Within PBEsol on HSE06 geometries, Mn_La in hexagonal lanthana (space group P-3m1) (charge -1, spin 5/2, about C3v symmetry, nucleus: La with 7 O at 2.33 to 2.79 Å, 3.42 Å from the atom with the most spin, mean of 3 alike) (remark: hardly checked against measurements for such a metal; the isotropic part lacks core polarization) is found to have an isotropic hyperfine constant a_iso of ¹³⁹La of 2.83 MHz and an anisotropic ¹³⁹La hyperfine coupling constant b (A∥ = a + 2b) of 0.28 MHz.